- c-In2O3, N on the O site adjacent to C on the O site (N_{O}–C_{O}), defect charge of +3: r2SCAN meta-GGA (remark: such values missed their lab check, which had only other elements) In 3d XPS binding energy shift from the pristine host (initial-state approximation, one atom 4.2 Å away from the defect center) 1.22 eV